{"compound": "a-InGaZnO4 at a low density of 4.75 g/cm³", "system": "O atom (neighbours Ga at 1.82 Å (which has 4 O), Zn at 1.95 Å (4 O), In at 2.08 Å (5 O)), pristine, quenched model 4, 1 eV broadening, energies calibrated against the measured ZnO peak", "method": "LAK with a full core hole on r2SCAN geometries", "remark": "such values missed their lab check; a learned potential made the glass", "E_onset (O K-edge, σ = 0.25 Mb) [eV]": 531.75, "center of mass of the O K-edge XAS spectrum between 528 and 548 eV [eV]": 538.64, "O K-edge NEXAFS peak position (1st of 4) [eV]": 533.9, "O K-edge photoabsorption peak location (no. 2 of 4) [eV]": 535.9, "O K-edge photoabsorption peak location (no. 3 of 4) [eV]": 539.3, "O K-edge XAS peak position (4th of 4 peaks) [eV]": 541.3}